Au3In5Sb (Imm2), (010) surface, 13.9 Å film | DFT (LDA) (remark: doubtful: it includes the strain energy of another functional's geometry) | γ_surf 0.89 J/m²
BiNbO4 (Cmc21), (110) surface, 3.8 Å film | SevenNet-0 (machine-learned potential) | γ_surf 0.34 J/m²
cubic Mn4CuS8 (001) (F-43m), t_film = 13.8 Å | DFT-PBEsol (remark: not the ground state; doubtful) | γ_surf 0.13 J/m²
Li2NbO3 (C2/m), (010) surface, 13.2 Å film | DFT-r2SCAN | γ_surf 1.77 J/m²
TiNiSi-type YPdAl (001), t_film = 3.8 Å | DFT-PBEsol | γ_surf 1.41 J/m²
orthorhombic MgZn2O3 (010) (Pmn21), t_film = 9.6 Å | PET-MAD-S 1.6 (machine-learned potential) | γ_surf 1.52 J/m²
tetragonal KGdTe4 (100) (P4/nbm), t_film = 6.7 Å | PBEsol+SOC | γ_surf 0.43 J/m²
MgRhCuSn (F-43m), (110) surface, 11.1 Å film | DFT (LDA) (remark: doubtful: it includes the strain energy of another functional's geometry) | γ_surf 1.15 J/m²